Calculations on a Ga atom (bonded to 4 O; 2.34 Å from the defect) at interstitial H (charge +1; as a hydroxyl; nearest metals Ga at 2.3 Å, Zn at 2.5 Å, In at 2.6 Å, Ga at 2.8 Å and Zn at 3.4 Å) in low-density amorphous InGaZnO₄ (5.24 g/cm³) with LAK on r2SCAN geometries (remark: such values missed their lab check; a learned potential made the glass; includes a lasting rearrangement of the glass) yield a gallium-71 quadrupolar coupling C_Q of -12.1 MHz.